DFT results

crystal & symmetry & theory & remark & result \\
\hline
CsNb₆I₁₁ & P6₃22 & r2SCAN+rVV10 & the magnetic order is undecided & net magnetic moment μ 0.00 μB per atom \\
Cs₄Fe₂O₃S₂ & P3̄m1 & r2SCAN+rVV10 & - & highest magnetic moment on any atom 3.41 Bohr magnetons; net magnetization 0.00 T; energetic preference for ferromagnetism over the lowest-lying alternative ordering -431 meV per magnetic atom \\
La₃CrN₃ & P6₃/m & DFT-r2SCAN & - & density 6.58 g/cm^3; energy above the lowest-energy combination of other phases 107 meV atom⁻¹; cohesive energy (E_coh) 5.43 eV per atom; DOS at the Fermi level 0.37 per eV per atom \\
CsLiSc2S4 & R-3m & r2SCAN+rVV10 & - & cell volume per atom 21.5 Å³ per atom \\